Calculated properties

compound; symmetry; case; functional; remark; result
amorphous gallium zinc oxide with an atomic Ga:Zn ratio of 1:5; -; O atom (bonded to 4 Zn at 1.93 to 2.04 Å), melt-quench model no. 7, without defects; r²SCAN with semicore states; "such values missed their lab check; a learned potential made the glass"; ¹⁷O quadrupole coupling C_Q (eQV_zz/h) 2.47 MHz
fluorinated monoclinic HfO2(001), with 7.6 bridging F per nm²; -; "C atom (bonded to 3 H and Si; one of 3 alike) of intact adsorbed SiMe3(NMe2), coverage 0.95 per nm²"; r²SCAN on r²SCAN+rVV10 geometries; "one of several forms of this termination; the surface is metastable, as it has a lower form"; "ground-state Bader charge of C -0.76 e; Bader charge on C in the core-hole state, including the charge of the hole -1.40 e; increase in the adsorbate's Bader electron population with the core hole (an overestimate of the charge transfer) 0.07; highest minus lowest initial-state C 1s core-level shift (CLS) among like atoms 0.18 eV"
Cl on O's site in amorphous Ga-Zn oxide (Ga:Zn = 1:1); -; -; HSE06 (relaxed in HSE06); "a learned potential made the glass; not checked against measurements; a lower hop is often missed; one hop doesn't show how mobile it is"; spread (standard deviation) across sites of the lowest one-hop diffusion barrier of Cl, charge +1 0.57 eV
GaN(0001) surface with NH2 on 75 % of the outermost Ga atoms and NH3 on the remaining 25 %; -; recoil ejection of NH3 from the surface, recoil group: whole NH3, direction: outward normal, surface attachment: 1 N-Ga bond, depth of group's N below highest atom: 0.55 Å, cell: 1.05 nm², temperature: 0 K; HSE06 on r²SCAN geometries; not checked against measurements; E_removal (neutral NH3 to infinite separation, unrelaxed) 2.19 eV
SiH2Cl2 adsorbate on RuSi(110) in the CsCl structure, terminated by both Ru and Si, carrying 14.4 preadsorbed Si per nm²; -; in-plane cell area 0.97 nm²; optB88-vdW//rev-vdW-DF2; the same calculation in rev-vdW-DF2 missed its lab check on clean surfaces; adsorption energy E_ads (negative = bound) -0.47 eV
amorphous indium zinc oxide with an atomic In:Zn ratio of 1:3; -; "O atom (neighbours Zn at 2.00 Å (which has 3 O), Zn at 2.04 Å (4 O), In at 2.12 Å (5 O), In at 2.17 Å (6 O); 2.07 Å from the defect) at an O vacancy holding one H (charge +1; as H on metal; the missing O was bonded to 3 In and 1 Zn; nearest metals In at 2.0 Å, In at 2.3 Å, Zn at 2.6 Å, In at 2.7 Å and In at 3.6 Å)"; LAK on r²SCAN geometries; "such values missed their lab check; a learned potential made the glass"; "¹⁷O quadrupole coupling C_Q (eQV_zz/h) -3.07 MHz; EFG asymmetry parameter η 0.75"
gas-phase ligand exchange InCl3 + Si(CH3)3(N(CH3)2) → In(N(CH3)2)Cl2 + SiCl(CH3)3; -; -; transition-state theory with Eckart tunneling on PW6B95-D3(BJ)//ωB97X-D3(BJ); "not checked against measurements; the pair may be trapped as a complex"; "log10 k at 100 °C (high-pressure limit, k in cm³ molecule⁻¹ s⁻¹) -20.8; log10 k at 200 °C (high-pressure limit, k in cm³ molecule⁻¹ s⁻¹) -19.9; log10 k at 300 °C (high-pressure limit, k in cm³ molecule⁻¹ s⁻¹) -19.3; log10 k at 400 °C (high-pressure limit, k in cm³ molecule⁻¹ s⁻¹) -18.8"
diamond cubic Si; Fd-3m; Bi on Si's site next to Bi on Si's site, net spin 0 μB at charge +2 and 1 μB at charge +1; HSE06 + one-dimensional multiphonon theory; "one charge is never the lowest (negative U); the pair isn't bound at some charges; depends on the cell's size; from an extrapolated curve; other routes probably dominate; such values missed their lab check badly, and real capture can be far faster"; "direct multiphonon electron capture cross-section at 300 K, charge state +2 1.4e-23 cm²; direct multiphonon electron capture cross-section at 150 K, charge state +2 2.4e-24 cm²; direct multiphonon electron capture cross-section at 450 K, charge state +2 7e-23 cm²; electron capture coefficient Cn at 300 K by direct multiphonon capture, initial charge state +2 3e-16 cm³/s; apparent activation energy for thermally activated electron capture, from σn(T) near 300 K, capture at charge +2 0.08 eV"
amorphous In-Ga oxide (In:Ga = 2:1); -; nearest metal to an H on metal at interstitial H (charge -1); LAK ΔSCF on r²SCAN geometries; "not checked against measurements; a learned potential made the glass; some sites aren't minima in HSE06; some sites include a lasting rearrangement of the glass; most sites probably have a lower form"; Ga 2p XPS BE shift variability between sites where the probed atom is Ga (1 SD, n = 11) 0.23 eV
O atom in an interstitial position near the boundary between orthorhombic Hf0.5Zr0.5O2(100) and amorphous SiO2; -; 0.5 Å into the amorphous SiO2 from interface 2, bonded to 1 O + 1 Zr at charge 0, bonded to 1 Hf + 1 Si + 1 Zr at charge -2, Fermi level at the VBM of orthorhombic Hf0.5Zr0.5O2, against O2 molecules; DFT (r2SCAN); "one site in one model; not checked against measurements"; "defect formation energy in charge state 0 1.89 eV; defect formation energy in charge state -2 3.64 eV"
reaction Co(Me-amd)2(g) + 4 Zn(C2H5)2(g) → Co(s) + 4 Zn(g) + 10 C2H4(g) + 4 HCN(g) + 7 H2(g); -; Me-amd: N,N'-dimethylacetamidinate; optB88-vdW//rev-vdW-DF2; this method missed its lab check, putting depositions too far uphill; "electronic reaction energy ΔEr 14.56 eV; Gibbs free energy of reaction at 200 °C and 1 bar partial pressure of each gas -0.15 eV; Gibbs free energy of reaction at 300 °C and 1 bar partial pressure of each gas -2.76 eV; Gibbs free energy of reaction at 400 °C and 1 bar partial pressure of each gas -5.36 eV"
atomic fluorine incorporated interstitially just below the (111)-oriented Cu surface; -; least strongly bound atom of the F adlayer (5.9 nm⁻², 3 per cell), lowest-energy site at a depth of 2.15 to 4.3 Å, other adatoms remaining on the surface; BEEF-vdW on rescaled rev-vdW-DF2 geometries; "the same calculation in rev-vdW-DF2 missed its lab check on pure metals; a host atom moved far off its site; metastable, as a structure with a displaced host atom lies lower"; energy difference ΔE with respect to F at the surface adsorption site 2.49 eV
(CH3)2NNH2 adsorbed on Ir(111) precovered with 1.9 hfac per nm²; -; 1.61 nm² cell, hfac: hexafluoroacetylacetonate; rev-vdW-DF2; -; "minimum adsorbate–surface N–Ir distance 2.13 angstrom; carbon–nitrogen bond length in the adsorbate 1.49 angstrom; intra-adsorbate N–N bond length 1.50 angstrom"
Ta(NtBu)(NEt2)3 adsorbed on Ge(100)-(2×1), with one H on each dimer atom; -; molecular adsorbate, areal density 0.39 nm⁻²; HSE06-D3//r²SCAN+rVV10; not checked against measurements; adsorption energy (negative if bound) -1.03 eV
monoclinic ZrO2; P21/c; La on Zr's site next to Ta on Zr's site, in its lowest form at each charge; hybrid DFT (HSE06); not checked against measurements; "relaxation volume in charge state -1 with the Fermi level at the valence band maximum 10.6 Å³; V_rel (q = -1, EF = CBM) 11.2 Å³"
amorphous indium gallium oxide with an atomic In:Ga ratio of 1:5; -; "Ga atom (bonded to 4 O; 3.27 Å from the defect) at interstitial H (charge -1; as H on metal; nearest metals Ga at 1.6 Å, In at 2.3 Å, Ga at 3.0 Å, In at 3.1 Å and Ga at 3.2 Å)"; DFT (r2SCAN); "such values missed their lab check; a learned potential made the glass; usually not the lowest form at this charge; the sign means little, as η is near 1"; "C_Q (e²qQ/h) of ⁷¹Ga 13.3 MHz; EFG asymmetry parameter η 0.91"
clean C54-TiSi2(001); -; "Cl atom (bonded to Mo, and to Ti of the surface; one of 4 alike) of intact adsorbed MoCl5, areal coverage of 0.64 per square nanometer"; RPBE ΔSCF on r²SCAN+rVV10 geometries; "its lab check passed, but had no case like this; the thin slab distorts; the surface is metastable, as it has a lower form; at best metastable, as a reacted form is lower"; Cl 2p3/2 BE (vs. EF, one-point calibration to experiment) 198.56 eV
c-boron nitride; -; magnesium at the boron position (Mg_B), spin magnetic moments of 1 and 0 μB in charge states 0 and -1, respectively; HISS; "from an extrapolated curve; such values missed their lab check"; "Franck–Condon energy EFC in final charge state 0, from the ground-state geometry of initial charge state -1 0.54 eV; Huang–Rhys factor in charge state 0, starting from the geometry of charge state -1 4.6"
amorphous mixed oxide of indium, gallium and zinc in the atomic proportions 1:4:1; -; "In atom (bonded to 5 O; 3.70 Å from the defect) at an O vacancy holding one H (charge -1; as H on metal; the missing O was bonded to 1 In and 2 Ga; nearest metals In at 1.7 Å, Ga at 1.9 Å, Ga at 1.9 Å, Ga at 3.2 Å and Ga at 3.6 Å)"; DFT (r2SCAN); "such values missed their lab check, which had only other elements; a learned potential made the glass; metals trap two of the electrons, and in HSE06 such forms are almost never as stable as charge +1"; "¹¹⁵In quadrupolar coupling constant C_Q -251 MHz; EFG asymmetry parameter η 0.23"
gaseous FeI(CO); -; name: carbonyliodoiron; binary-encounter-Bethe (BEB) theory on G0W0 levels//ωB97X-D3(BJ); not checked against measurements; "⟨σ_ion v⟩ for Maxwellian electrons at kT_e = 2 eV 6.7e-16 m³/s; ⟨σ_ion v⟩ for Maxwellian electrons at kT_e = 3 eV 4.2e-15 m³/s; ⟨σ_ion v⟩ for Maxwellian electrons at kT_e = 5 eV 2.2e-14 m³/s; ⟨σ_ion v⟩ for Maxwellian electrons at kT_e = 10 eV 9.5e-14 m³/s"
amorphous In-Ga-Zn oxide (In:Ga:Zn = 3:1:2); -; "Zn atom (bonded to 5 O; 3.90 Å from the defect) at an O vacancy with one H 3.3 Å away (charge -1; as H on metal; the missing O was bonded to 3 In and 1 Zn; the metals nearest to the vacant site are In at 1.7 Å, In at 2.1 Å, In at 2.5 Å, In at 2.7 Å and Zn at 3.7 Å)"; HSE06 on r²SCAN geometries; "such values missed their lab check; a learned potential made the glass; it may ionize in a larger cell; metals trap two of the electrons, and in HSE06 such forms are almost never as stable as charge +1"; ⁶⁷Zn quadrupolar coupling constant C_Q -24.1 MHz
low-density a-InGaZnO4 (ρ = 5.24 g/cm³); -; O atom (of those within 4 Å) whose 1s level changes most at an O vacancy holding two H (charge 0); LAK ΔSCF on r²SCAN geometries; "not checked against measurements; a learned potential made the glass; some sites include a lasting rearrangement of the glass"; "ΔEB(O 1s) relative to the O average in the defect-free film (mean of 9 sites) 0.10 eV; O 1s BE shift vs. the defect-free film's O mean (lowest of 9 sites) -0.90 eV; maximum ΔEB(O 1s) over 9 sites, referenced to the mean for O in the defect-free film 0.85 eV; O 1s XPS BE shift variability between sites (1 SD, n = 9) 0.51 eV"
gaseous Ti(GeH3)Cl3; -; name: trichloro(germyl)titanium; binary-encounter-Bethe (BEB) theory on G0W0 levels//ωB97X-D3(BJ); not checked against measurements; "total electron ionization cross section at 10 eV 0.0321 Å²; total electron ionization cross section at 12 eV 0.279 Å²; total electron ionization cross section at 15 eV 2.81 Å²; total electron ionization cross section at 20 eV 7.51 Å²; total electron ionization cross section at 30 eV 13.5 Å²; total electron ionization cross section at 50 eV 17.7 Å²"
GaAs (gallium arsenide); -; nitrogen at the arsenic position paired with copper at the gallium position (N_As–Cu_Ga), charge -2, C3v symmetry, local vibrational mode: the highest of 2, 2-fold degenerate; DFT (r2SCAN); -; "kinetic energy distribution (KED) fraction for the N atom in the defect 0.93; maximum kinetic energy distribution (KED) fraction among the 3 gallium atoms 2.00 Å from the defect's nitrogen 0.02; fraction of the mode's kinetic energy on a Ga atom 2.00 Å from the defect's N atom (2nd largest fraction among 3 such atoms) 0.02; 3rd largest fractional contribution to the mode kinetic energy among the 3 Ga neighbors 2.00 Å away from the N of the defect 0.02"